Calculated properties

When orthorhombic CaY$_3$Al$_2$ (Pmma, no. 51) is calculated with DFT-r2SCAN, the elastic constant (C11) is 94.3 GPa, the elastic constant (C12) is 18.9 GPa, the elastic constant (C13) is 21.6 GPa, the elastic constant (C22) is 103 GPa, the elastic constant (C23) is 41.1 GPa and the elastic constant (C33) is 99.0 GPa. We ran DFT-r2SCAN on tetragonal Fe$_2$Rh$_9$Pd (P4/mmm, no. 123) and found that its mean Bader basin volume (Fe) is 9.8 Å³, its mean Bader basin volume (Rh) is 14.5 Å³ and its mean Bader basin volume (Pd) is 13.9 Å³. When hexagonal Co$_2$TiGe (P6$_3$/mmc, no. 194) is calculated with DFT-r2SCAN, the plasma frequency is 2.08 eV, the rms Fermi velocity is 2.46 ×10⁵ m/s, the resistivity times mean free path is 30.2 ×10⁻¹⁶ Ω m², the lowest plasma frequency is 1.83 eV, the highest plasma frequency is 2.19 eV and the resistivity times mean free path along best axis is 29.3 ×10⁻¹⁶ Ω m². When CaNiIrGa2 (I-4m2) is calculated with DFT-r2SCAN, the electrons per atom (filled shells, Ni 3d) is 8.9, the band centre from the Fermi level (filled shells, Ni 3d) is -1.75 eV, the electrons per atom (filled shells, Ir 5d) is 8.2, the band centre from the Fermi level (filled shells, Ir 5d) is -2.75 eV, the electrons per atom (filled shells, Ga 4s) is 1.3 and the band centre from the Fermi level (filled shells, Ga 4s) is -6.93 eV. We ran r²SCAN+rVV10 on monoclinic Nb$_5$V$_3$S$_{20}$ (Cm, no. 8) and found that its elastic constant (C46) is 13.4 GPa. When LaMg2Sn2 (I4/mmm) is calculated with DFT-r2SCAN, the reflectance (450 nm) is 51 %, the reflectance (550 nm) is 49 %, the reflectance (633 nm) is 53 % and the reflectance (650 nm) is 54 %. When PbYCuTe3 (Cmcm) is calculated with r²SCAN+rVV10, the formation energy is -0.86 eV/atom. When orthorhombic ScMg$_2$Ni (Cmcm, no. 63) is calculated with DFT-r2SCAN, the interband ε2 (0.5 eV) is 63, the interband ε2 (0.75 eV) is 48, the interband ε2 (1 eV) is 28, the interband ε2 (1.25 eV) is 27, the interband ε2 (1.5 eV) is 22 and the interband ε2 (2 eV) is 18.